With rev-vdW-DF2, we obtain for the reaction CH3CH2OH* → CH3CH2O* + H* on Ru(0001) precovered with 9.8 O per nm² (1.02 nm² cell) (remark: this method missed its lab check on clean surfaces' barriers; any barrier to entering the layer is left out) a transition-state energy relative to the gas-phase reactant of 0.04 eV. Calculations on the reaction Mo(CH2CHCH2)Cp(CO)2* → Mo(CH2CCH2)Cp(CO)2* + H* on Mo(321) precovered with 1.8 (Cp) per nm² (simulation cell of 1.67 nm² in the surface plane) with rev-vdW-DF2 (remark: this method missed its lab check on clean surfaces' barriers) yield a transition-state energy relative to the gas-phase reactant of -3.96 eV.